According to optB88-vdW on rev-vdW-DF2 geometries, an ordered monolayer of the thiol C10H5F17S (R-SH → RS* + ½ H2, R = 1H,1H,2H,2H-perfluorodecyl) on pristine (100) facet of Cu (remark: this kind of calculation missed its lab check; without the metal adatoms that real thiolates bind) has a packing density with the lowest energy per molecule (out of 2.25, 2.63 and 3.16) of 2.63 molecules/nm².
At the ωB97X-D3(BJ) level, gaseous GaBr3(NHMe2)⁻ (doublet, anion of: tribromo(dimethylamine)gallium) shows a zero-point energy of 2.678 eV.